Simulation summary

[PET-OMat-S (machine-learned potential)] monoclinic ordered Hg0.25Zn0.75S0.25Se0.75 (space group #8), (001) biaxial strain, ε = +2.4%: E_strained − E_unstrained = 6.819 meV/atom, average in-plane stress (σxx + σyy)/2 (tensile > 0) = 1.842 GPa
[MACE-MPA-0 (machine-learned potential)] L12 PtCu3, +3% axial strain along [110] at fixed cross-section: E_strained − E_unstrained = 8.280 meV/atom, longitudinal stress in uniaxial tension (+) or compression (−) = 6.452 GPa
[r²SCAN] Cs2PtI6 (space group Fm-3m), -0.75% biaxial strain in the (111) plane: E_strained − E_unstrained = 0.418 meV/atom, average in-plane stress (σxx + σyy)/2 (tensile > 0) = -0.186 GPa
[HSE06] cubic Cs2NaZnF6 (space group #225), (111) biaxial strain, ε = +1%: E_strained − E_unstrained = 0.730 meV/atom, average in-plane stress (σxx + σyy)/2 (tensile > 0) = 0.676 GPa